Computed values

Formula  Symmetry  Case  Theory  Remark  Result
adsorbed Cl2 on hydroxylated bixbyite-type Y2O3(111), 3.1 bridging OH/nm²  -  adsorbed without dissociation, 0.52/nm²  rev-vdW-DF2//r2SCAN+rVV10  not checked against measurements; partly dissociated, with a bond stretched by over 18%  E_ads (negative for stable adsorption) -1.20 eV
Al(CH3)2Cl(a) → Al(CH3)Cl(a) + CH3(a) on the molybdenum (111) surface  -  -  optB88-vdW//rev-vdW-DF2  this method puts whole depositions too far uphill  reaction energy with each species adsorbed separately 0.09 eV
non-crystalline In-Ga oxide of metal composition In:Ga = 1:5  -  Ga atom (bonded to 4 O; 3.65 Å from the defect) at an O vacancy holding one H (charge -1; as H on metal; the missing O was bonded to 3 Ga; nearest metals Ga at 2.1 Å, Ga at 2.2 Å, Ga at 2.3 Å, Ga at 3.1 Å and Ga at 3.7 Å)  HSE06 on r2SCAN geometries  such values missed their lab check; a learned potential made the glass; metals trap two of the electrons, and in HSE06 such forms are almost never as stable as charge +1; includes a lasting rearrangement of the glass  C_Q(⁷¹Ga) -17.6 MHz
Co  P63/mmc  cleavage through a sheet of V on Co sites in the (0001) plane, 4.78 V per nm² or 1 per 4 primitive cells of the plane, neutral cell, cut between atomic planes 1.98 Å apart  r2SCAN+rVV10 on rescaled PBEsol geometries  not checked against measurements  ideal work of separation to form two relaxed surfaces 5.09 J/m^2
AlN  -  zinc interstitial, neutral charge state  HSE06 (partly with r2SCAN force constants) + T-matrix  not checked against measurements  frequency of resonant phonon scattering 2.5 THz
SiFI(ads) → SiF(ads) + I(ads) on NiSi(010) (Ni/Si termination, b < a < c)  -  -  rev-vdW-DF2  this method missed its lab check  reaction barrier measured from the adsorbed reactant 0.22 eV
gas-phase dissociation AlCl(NMe2)2⁻ → Al(NMe2)2⁻ + Cl  -  -  ωB97M-V//ωB97X-D3(BJ)  not checked against measurements  dissociation energy at 0 K 4.19 eV
shorted FeCAP made of (001)-oriented Pca21 Hf0.5Zr0.5O2 and Rh(110) electrodes  -  ferroelectric: ordered alloy, 8 cation layers, single domain, electrodes: FCC Rh strained to the ferroelectric, interfaces: abrupt, polarization reference: cubic fluorite  RPBE on r2SCAN+rVV10 geometries  the same calculation in r2SCAN+rVV10 missed its lab check; includes any change in the interface's bonding  ΔΦB for electrons (P away from electrode − P toward electrode) -0.11 eV
tetragonal P42/nmc ZrO2 with V substituting 12.5% of the cation sites and N substituting 6.25% of the anion sites  -  fully relaxed Zr28V4O60N4 supercell, one special quasi-random structure  r2SCAN+rVV10  the tetragonal cell is distorted, and is tetragonal only on average  mean net Bader charge of V 2.21 e; mean net Bader charge of Zr 2.69 e; mean net Bader charge of O -1.32 e; mean net Bader charge of N -1.28 e
Ga2O3 (amorphous)  -  Ga atom (bonded to 4 O; 3.20 Å from the defect) at interstitial H (charge +1; as a hydroxyl; nearest metals Ga at 2.3 Å, Ga at 2.3 Å, Ga at 2.8 Å, Ga at 2.8 Å and Ga at 3.2 Å)  HSE06 on r2SCAN geometries  such values missed their lab check; a learned potential made the glass  C_Q(⁷¹Ga) 10.9 MHz
diffusion of subsurface N toward the Ir(111) surface  -  N adlayer at 5.2 at./nm² (3 at./cell), only the most weakly held atom starting below the surface, from its energetically preferred site within a depth of 2.15 Å to its preferred surface site  rev-vdW-DF2  not checked against measurements  Ea (overall, without ZPE) 0.54 eV; change in the energy barrier on including zero-point energy -0.03 eV; prefactor of the rate constant at 300 °C 8.9e+12 s⁻¹
Hf(OEt)4 adsorbed on hydroxylated monoclinic ZrO2(-111), with 4.5 bridging OH per nm²  -  coverage 0.56 per nm², intact  ωB97M-V//r2SCAN+rVV10  not checked against measurements; counts from the monomer, though the vapour can be largely dimers; a bond of the surface opens  E_ads (negative for stable adsorption) -4.46 eV
amorphous Si3N4 with 4.3 NH2 and 4.3 NH per nm²  -  reaction NMe3 → C3H9N* (in which the surface's N-Si bond parts; NMe3 = trimethylamine), 1.16 nm² cell  r2SCAN+rVV10  this method missed its lab check on barriers; its edge-sharing tetrahedra may be unusually reactive; one patch of a glass that a learned potential made; the slab has a lower form  activation energy Ea referenced to the adsorbed state 1.23 eV; transition-state energy referenced to the reactants at infinite separation 0.66 eV
InGaZnO4 (amorphous)  -  Ga atom (bonded to 5 O and 1 H; to 5 O without the defect; 1.90 Å from the defect) at an O vacancy holding one H (charge -1; as H on metal; the missing O was bonded to 1 In, 1 Ga and 1 Zn; nearest metals In at 1.6 Å, Ga at 1.7 Å, Zn at 2.5 Å, Zn at 2.7 Å and Ga at 3.7 Å)  r2SCAN  such values missed their lab check; a learned potential made the glass; metals trap two of the electrons, and in HSE06 such forms are almost never as stable as charge +1  C_Q(⁷¹Ga) -11.9 MHz; η (EFG) 0.25
adsorbed CH2CCH2 species on the N-terminated (10-11) facet of ε-phase TaN  -  -  detailed balance with unit sticking on RPBE//rev-vdW-DF2  the same calculation in rev-vdW-DF2 missed its lab check on binding energies  common logarithm of the desorption rate coefficient k_des in s⁻¹ at 200 °C -6.2; common logarithm of the desorption rate coefficient k_des in s⁻¹ at 300 °C -2.0; common logarithm of the desorption rate coefficient k_des in s⁻¹ at 400 °C 1.0
MgO  -  hydrogen interstitial paired with a magnesium-site vacancy, net charge -1 e  r2SCAN  such values missed their lab check, which had only other elements; the frozen core may make Mg's shifts 10 to 20% too large  Mg 2p core-electron binding energy shift ΔCEBE referenced to defect-free bulk (initial-state model, mean of 4 atoms at a distance of 2.7 Å from the defect centre) -0.21 eV; Mg 2p XPS binding energy shift from the pristine host (initial-state approximation, one atom 2.9 Å away from the defect center) -0.51 eV; Mg 2p core-electron binding energy shift ΔCEBE referenced to defect-free bulk (initial-state model, mean of 4 atoms at a distance of 3.3 Å from the defect centre) -0.51 eV; Mg 2p XPS binding energy shift from the pristine host (initial-state approximation, one atom 4.3 Å away from the defect center) -0.58 eV; Mg 2p XPS binding energy shift from the pristine host (initial-state approximation, one atom 4.7 Å away from the defect center) -0.65 eV
non-crystalline Ga-Zn oxide of metal composition Ga:Zn = 1:5  -  O atom (of those within 4 Å) whose 1s level changes most at an O vacancy (charge +2)  r2SCAN ΔSCF  not checked against measurements; a learned potential made the glass; without the cell's charged background, about 0.2 eV higher per unit of positive charge; some sites include a lasting rearrangement of the glass  site-averaged O 1s CLS (8 sites, site BE minus mean O BE in the defect-free film) 0.45 eV; O 1s core-level binding energy shift relative to the O average in the defect-free film (minimum over 8 sites) -0.85 eV; highest of 8 site-resolved oxygen 1s binding-energy shifts, with the oxygen mean in the defect-free film taken as zero 1.28 eV
*RuH2(PF3)2 → *RuH(PF3)2 + *H on RuAl(100) (Al-terminated)  -  -  rev-vdW-DF2  this method puts whole depositions too far uphill  reaction energy with each species adsorbed separately 0.63 eV
Ti(N(CH3)2)(NH3)Cp adsorbed on N/Ti-terminated TiN(100)  -  -  rev-vdW-DF2  -  longest C–C bond in the adsorbed species 1.43 Å
GaN  -  gallium antisite on the nitrogen site, charge -1, spin 1/2, about Cs symmetry, nucleus: Ga with 4 N at 1.91 to 1.95 Å, 4.94 Å from the atom with the most spin, mean of 2 alike  HSE06  the isotropic part lacks core polarization  principal value of A(⁶⁹Ga) closest to zero 29.8 MHz; intermediate-magnitude principal value of the ⁶⁹Ga hyperfine tensor 30.2 MHz; largest-magnitude principal value of the ⁶⁹Ga hyperfine tensor 37.8 MHz
decomposition of adsorbed Al(CH3CH(CH2)CH3)F2 to adsorbed AlF2 and CH3CH(CH2)CH3 fragments on the Al-terminated (110) surface of γ-TiAl  -  -  RPBE//rev-vdW-DF2  -  reaction barrier measured from the adsorbed reactant 0.58 eV; apparent activation energy relative to the gas-phase reactant -0.58 eV
Si0.5Ge0.5(100)-2×1 surface with one hydrogen atom bonded to each end of every dimer  -  reaction Si-H* + Ru(tmm)(CO)3 → Si-Ru(CO)3(tmm·H)* (Ru(tmm)(CO)3 = tricarbonyl(trimethylenemethane)ruthenium), simulation cell cross-section 1.22 nm²  r2SCAN+rVV10  this method missed its lab check on barriers; from a constrained structure, not a true saddle; one random arrangement of the alloy  activation energy Ea referenced to the adsorbed state 1.65 eV; transition-state energy referenced to the reactants at infinite separation 1.22 eV
the reaction cyclo[CH(SiH2)CHCHCHCH]* → (Cp)* + SiH2* on Si-terminated IrSi(011) (axes b < a < c)  -  -  harmonic transition-state theory on rev-vdW-DF2  this method missed its lab check on barriers; the saddle is mainly another motion than the bond's breaking  lg(k_fwd/s⁻¹) at 200 °C 6.5; lg(k_fwd/s⁻¹) at 300 °C 7.6; lg(k_fwd/s⁻¹) at 400 °C 8.5; log10 of the reverse rate constant in s⁻¹ at 300 °C, per site at unit coverages 9.4
amorphous oxide with a metal composition of In:Ga:Zn = 2:1:1  -  O atom (neighbours Zn at 2.02 Å (which has 4 O), In at 2.08 Å (4 O), In at 2.11 Å (4 O), In at 2.25 Å (6 O); 2.39 Å from the defect) at an O vacancy (charge +1; the missing O was bonded to 3 In and 1 Zn; nearest metals In at 1.4 Å, In at 2.5 Å, In at 2.6 Å, Zn at 2.6 Å and Zn at 3.6 Å)  HSE06 on r2SCAN geometries  not checked against measurements; a learned potential made the glass; it may ionize in a larger cell; this form is never the stable one in HSE06  contact hyperfine parameter for O-17 -106 MHz; ¹⁷O hyperfine tensor eigenvalue closest to zero -95.0 MHz; ¹⁷O HFC tensor principal value of intermediate magnitude -96.0 MHz; largest-magnitude principal component of the oxygen-17 hyperfine interaction -128 MHz
bixbyite In2O3  Ia-3  C on O's site next to C on O's site, charge +4, C1 symmetry, local vibrational mode: the 4th highest of 6 found about its light atoms  r2SCAN  its lab check passed, but had no case like this; further local modes may be missing  ¹²C→¹³C isotope shift of the harmonic frequency with both defect C atoms substituted -26.4 cm⁻¹
alpha-AlF3  R-3c  nickel interstitial  r2SCAN with HSE06 band edges  a lower state may be missing; less sure for a partly filled d or f shell; an unsure finite-size correction; the host's gap may be too narrow  (+2/+1) thermodynamic transition level above the valence band edge 5.00 eV; (+2/+1) thermodynamic transition level below the conduction band edge 5.52 eV
non-crystalline Ga-Zn oxide of metal composition Ga:Zn = 1:1  -  Zn atom (bonded to 4 O; 3.12 Å from the defect) at an O vacancy holding two H (charge 0; as two H on metals; the missing O was bonded to 2 Ga and 1 Zn; nearest metals Ga at 1.8 Å, Zn at 1.9 Å, Ga at 2.2 Å, Zn at 3.2 Å and Ga at 3.2 Å)  HSE06 on r2SCAN geometries  such values missed their lab check; a learned potential made the glass; the sign means little, as η is near 1  ⁶⁷Zn C_Q -23.1 MHz
O atom occupying a grain-boundary interstice in hcp Ru, asymmetric 77° boundary, (9 -5 -4 -3)/(-3 8 -5 -7)  -  position 47 in the MLIP stability order of 116 sites (most stable = 1), coverage of 1.09 solute atoms per nm²  RPBE  not checked against measurements  segregation energy relative to the most stable bulk Ru site (negative = bound) -0.96 eV
CaTiO3 (perovskite, 8 f.u. cell, 2 Sn in place of Ti)  -  monodomain at 0 K and constant strain, one unstressed quasi-random configuration, SG P21, pseudocubic lattice parameters a ≤ b ≤ c  PBEsol  the same calculation in r2SCAN+rVV10 missed its lab check; r2SCAN+rVV10 overestimates undoped CaTiO3's permittivity  large-signal permittivity along b over ±1 MV/cm 123; induced dielectric polarization P_ind (E ∥ b, 1 MV/cm) 10.82 μC/cm2; stored energy density U under an electric field of 1 MV/cm along b 3.00 J/cm³
amorphous HfO2 with 6.7 F per nm²  -  ligand transfer F* + AlCl(CH3)2 → Cl* + AlF(CH3)2, which hands Cl to a top Hf atom (originally bonded to 5 F and 1 O), 1.19 nm² cell  r2SCAN+rVV10  one patch of a glass that a learned potential made; the surface is metastable, as it has a lower form  ZPVE correction to the activation barrier from the adsorbed state -0.01 eV; zero-point energy correction to the transition-state energy, relative to the separated reactants 0.06 eV; zero-point vibrational energy correction to the adsorption energy before reaction 0.07 eV; ZPE correction to the reaction energy (separated reactants → separated products) 0.00 eV
gas-phase reaction Hf(iPr)4 → HfH(iPr)3 + propene  -  -  transition-state theory on ωB97M(2)//PBE0-D3(BJ)  not checked against measurements; the saddle lies below the separated products  base-10 logarithm of the high-pressure limiting rate constant (in s⁻¹) at 200 °C -0.1; base-10 logarithm of the high-pressure limiting rate constant (in s⁻¹) at 300 °C 2.1; base-10 logarithm of the high-pressure limiting rate constant (in s⁻¹) at 400 °C 3.7
Mo3Si  Pm-3n  Si excess of 0.2 at.%  PBEsol + transition-state theory with r2SCAN vibrations  the same calculation in r2SCAN missed its lab check on diffusion in compounds; a lower path may exist  activation energy for net-transport (not tracer) diffusion of Si at 300 °C 3.19 eV; log10 D_Si (cm²/s) at 100 °C, net transport, not tracer -48.0; log10 D_Si (cm²/s) at 300 °C, net transport, not tracer -33.0; log10 D_Si (cm²/s) at 400 °C, net transport, not tracer -28.8